* gas-phase dissociative electron attachment e⁻ + Al(tBu)3 → Al(tBu)2 + tBu⁻: B2GP-PLYP-D3(BJ)//ωB97X-D3(BJ) (remark: not checked against measurements) thermochemical threshold Eth(0 K) 2.93 eV
* amorphous In-Ga-Zn-O (In:Ga:Zn = 3:1:1), O atom (bonded to 2 Ga and 1 Zn at 1.80 to 1.95 Å), defect-free, quenched sample 2: LAK on r²SCAN geometries (remark: such values missed their lab check; a learned potential made the glass) ¹⁷O quadrupole coupling constant (C_Q) 4.54 MHz
* Cu interstitial in a-SrTiO3, charge +2, mean over cells' lowest sites: r2SCAN (remark: a learned potential made the glass) Bader charge of Cu 1.13 e, total spin moment M_tot 1 μ_B
* ionizing collision of an electron with a free WO2H2 molecule producing WO2H + H⁺ + 2e: r²SCAN-D4//ωB97X-D3(BJ) (remark: not checked against measurements) thermochemical threshold Eth(0 K) 17.00 eV
* wurtzite ZnO [P63mc], Mn on Zn's site, in its lowest form at each charge: HSE06 (remark: not checked against measurements) V_rel (q = 0) 2.8 Å³, formation energy sensitivity to equibiaxial tensile strain in the (001) plane for the defect with charge 0, ∂E_form/∂ε -30 meV/%, formation energy change per unit tensile strain under [100] uniaxial stress, defect charge 0 -8 meV/%
* wurtzite GaN, (0001) film at +1% biaxial strain: r2SCAN (remark: not checked against measurements) basal-plane static dielectric constant at fixed strain 9.92, ε33^S (static) 10.74
* bulk tetragonal (P42/nmc) HfO2, clamped to the polar phase's lattice in its (100) plane, pseudocubic indices, fourfold axis in the plane along the polar phase's long axis: r²SCAN+rVV10 (remark: not checked against measurements) energy relative to the polar phase at that lattice 90 meV per formula unit
* CH3N(CH)NH2 on Co(0001): RPBE//rev-vdW-DF2 (remark: the same calculation in rev-vdW-DF2 missed its lab check) ΔE_form with CH4, NH3 and H2 gases as the energy reference 4.73 eV
* a-Al2O3 with a surface OH coverage of 7.2 per nm², reaction Mo(cht)(CO)3 → Mo(cht)(CO)2* + CO (Mo(cht)(CO)3 = tricarbonyl(cycloheptatriene)molybdenum) at a full inhibitor layer of (dimethylamino)trimethylsilane (bound by SiMe3(NMe2) + H* → SiC3H9* + C2H7N; 2.7 per nm²), less one molecule per cell,, 1.11 nm² cell, gas at 10 Pa: transition-state theory on rev-vdW-DF2//r²SCAN+rVV10 (remark: not checked against measurements; an unconfirmed saddle; one patch of a glass that a learned potential made; the slab has a lower form; with estimated vibrations) lg(r_net / s⁻¹) per site, competing pathways excluded, T = 150 °C -14.0, lg(r_net / s⁻¹) per site, competing pathways excluded, T = 250 °C -11.9, lg(r_net / s⁻¹) per site, competing pathways excluded, T = 350 °C -10.4
* β-phase Si3N4 (0001) facet with areal densities [Si-H] = 6.0 nm⁻² and [NH] = 6.0 nm⁻², Mo(CO)6 adsorbed, 1.50 nm² cell: ωB97M-V//r²SCAN+rVV10 (remark: not checked against measurements) molecular adsorption energy, E(surface + molecule) − E(surface) − E(molecule) -0.54 eV
* an isolated pair of neutral Mg and Ir atoms, lowest electronic state found, head-on collision, by centre-of-mass energy: scalar-relativistic r²SCAN (remark: not checked against measurements) minimum approach distance at an energy of 300 eV 0.778 Å, minimum approach distance at an energy of 1000 eV 0.549 Å, minimum approach distance at an energy of 3000 eV 0.380 Å
* monoclinic zirconium(IV) oxide, Zr-site As (AsZr), charge -1, atom: O with 1 As at 1.86 Å and 2 Zr at 2.13 to 2.14 Å, 1.9 Å from the defect: HSE06 ΔSCF on r²SCAN geometries (remark: such values missed their lab check) ΔEB(O 1s) relative to the same site in the perfect lattice 0.46 eV, O 1s core-level shift with respect to the site-averaged pristine bulk value 0.21 eV
* amorphous In-Zn oxide (In:Zn = 1:1), O atom (bonded to 1 In and 3 Zn; 2.61 Å from the defect) at an O vacancy holding one H (charge -1; as H on metal; the missing O was bonded to 4 In; nearest metals In at 1.9 Å, In at 2.1 Å, In at 2.3 Å, In at 2.6 Å and Zn at 3.1 Å): r2SCAN (remark: not checked against measurements; a learned potential made the glass; it may ionize in a larger cell; metals trap two of the electrons, and in HSE06 such forms are almost never as stable as charge +1; without the cell's charged background, about 0.2 eV higher per unit of positive charge; with the core hole its sign may differ) initial-state O 1s core-level binding energy shift relative to the O average in the defect-free film 0.02 eV, initial-state O 1s core-level binding energy shift relative to the same atom in the defect-free structure -0.09 eV
* gaseous Fe(dmbd), name: (2,3-dimethylbutadiene)iron: ωB97M-V without VV10//ωB97X-D3(BJ) (remark: not checked against measurements) mean static electronic polarizability volume α′ 18.2 Å³
* formation of ring-opened BBB* from cyclo[BBB]* on molybdenum (321): harmonic transition-state theory on RPBE//rev-vdW-DF2 lg(k_fwd/s⁻¹) at 200 °C 11.8, lg(k_fwd/s⁻¹) at 300 °C 12.1, lg(k_fwd/s⁻¹) at 400 °C 12.3, common logarithm of the rate constant of the back reaction in s⁻¹ at 300 °C 9.4
* substitutional fluorine impurity (F_O) in amorphous In2O3, at an O site originally bonded to In at 2.09 Å, In at 2.14 Å, In at 2.17 Å: HSE06 (remark: a learned potential made the glass; not checked against measurements; one site in one model) reaction energy ΔE for V_O (charge +2) + ½F2 → filled site (charge +1) with EF at the conduction band minimum (negative if favourable) -3.12 eV
* MgO (magnesium monoxide) [Fm-3m], in shear on (111) along [-1-12], other stresses relaxed: r2SCAN (remark: past the first instability in r2SCAN) true stress in shear at 17.5% strain 15.3 GPa, true stress in shear at 21% strain 16.5 GPa, true stress in shear at 24.5% strain 17.0 GPa, true stress in shear at 28% strain 17.1 GPa, true stress in shear at 31.5% strain 16.7 GPa, true stress in shear at 35% strain 16.0 GPa
* SiO2(101) surface (α-cristobalite) bearing 4.9 OH/nm² as single silanols, reaction O-SiMe2(NMe2)* + MeOH → O-SiMe2(OMe)* + HNMe2 (co-reactant's ligand exchange; following O-H* + SiMe2(NMe2)2 → O-SiMe2(NMe2)* + HNMe2; the grafted Si is bonded to one O of the surface), 1.63 nm² cell: ωB97M-V//r²SCAN+rVV10 with a CCSD(T) cluster correction (remark: r2SCAN+rVV10 missed its lab check on barriers; a higher saddle may lie on the way) barrier height referenced to the adsorbed state 1.23 eV, saddle-point energy relative to the separated reactants 0.47 eV
* one H substituting for O in amorphous In-Ga-Zn oxide (In:Ga:Zn = 3:2:1), mean over sites: r²SCAN + transition-state theory (remark: a learned potential made the glass; not checked against measurements; in r2SCAN it would probably ionise first at some sites) log10 of the jump rate in Hz at 100 °C, lowest-barrier H hop between metal neighbours, charge state +1 -8.3, log10 of the jump rate in Hz at 250 °C, lowest-barrier H hop between metal neighbours, charge state +1 -2.1, log10 of the jump rate in Hz at 400 °C, lowest-barrier H hop between metal neighbours, charge state +1 1.0
* tetragonal (P42/nmc) HfO2 with Gd on 12.5% of the cation sites, Si on 6.25% of the cation sites and compensating vacancies on 3.12% of the O sites, stress-free, one quasi-random Hf26Gd4Si2O62 cell: LDA (remark: not checked against measurements; the tetragonal cell is distorted, and is tetragonal only on average) shortest cell edge in the pseudocubic setting 5.058 Å, length of the middle pseudocubic axis 5.062 Å, longest pseudocubic lattice parameter 5.090 Å
* MgF2(110), reaction Mg* + F* + HBr(g) → MgBr* + HF(g) at a top Mg atom (originally bonded to 5 F), 1.58 nm² cell: r²SCAN+rVV10 (remark: not checked against measurements; a state may be metastable) reaction energy of the ligand's uptake 0.97 eV
* elemental silicon-I, F interstitial (F_i): r2SCAN (remark: may be far off, from a poor partition) net atomic charge of F from Bader analysis, defect charge state +1 -0.97 e, net atomic charge of F from Bader analysis, defect charge state -1 -0.86 e
* process e⁻ + SiCl(OH)3 → SiCl(OH)2⁻ + OH (DEA, gas phase): CCSD(T)//ωB97X-D3(BJ) (remark: not checked against measurements) thermochemical threshold Eth(0 K) 3.77 eV
* amorphous phase of Hf2Si2O5N2, reaction Hf-N + NH3 → Hf-NH2 + H-N of one molecule with one Hf-N bond, lowest found in a search over such bonds: r²SCAN+rVV10 (remark: this method missed its lab check on reaction energies; a learned potential made the glass; the search is unsure in glasses with a metal; the attacked bond doesn't fully break) product-state energy with the free molecule plus empty glass as the zero of energy (negative = more stable) -1.53 eV